{"formula": "NaV4O8", "sg": "I-4", "case": "element: Na", "xc": "r²SCAN+U", "mean voltage of taking out all its Na [V]": 2.84}